DFT results

Q: What does r2SCAN+rVV10 give for CeLaO2Br2 (space group P4mm)?
A: The electrons per atom (filled shells, La 5d) is 1.2, the band centre from the valence band top (filled shells, La 5d) is -5.06 eV, the electrons per atom (filled shells, La 4f) is 0.2, the band centre from the valence band top (filled shells, La 4f) is -4.14 eV, the electrons per atom (filled shells, Ce 5d) is 1.2 and the band centre from the valence band top (filled shells, Ce 5d) is -5.03 eV.

Q: What does r²SCAN give for Sc3Mg2Pd3 (space group Immm)?
A: The interband ε2 (3 eV) is 5.5 and the interband ε2 (5 eV) is 9.9.

Task: estimate the HSE result for PaLi2K2Se4 (space group C2/m).
Answer: calculated least direct gap 2.24 eV

Q: What does r²SCAN give for Ba2Ca3Rh2 (space group C2/m)?
A: The resistivity times mean free path along worst axis is 47.4 ×10⁻¹⁶ Ω m².